Computed values

| crystal | symmetry | method | result |
|---|---|---|---|
| langbeinite-type Cs2Mo3Ni2O12 | - | r2SCAN+U shifted to the HSE06 gap | direct absorption onset at α = 10 μm⁻¹ 5.34 eV; direct-transition absorption coefficient α(589 nm) 0.00 per μm; ideal solar cell efficiency for a 0.5 μm thick absorber with direct absorption only 0.0 % |
| Li2Tl2NpTe4 | C2/m | r2SCAN+rVV10 | cell volume per atom 30.7 Å3/atom |